Simulation summary

With PET-OMAD-S (machine-learned potential), we obtain for AgPdAl2 in Fm-3m a formation energy of -0.46 eV/atom.